Calculated properties

According to DFT (r2SCAN), SrIn in P63/mmc has a compression modulus of 22 GPa.